Computed values

AM05 predicts that SrPdSe (#109) has a near-Fermi-level density of states (DOS, window half-width ≈ 0.2 eV) of 0.076 states/eV per atom.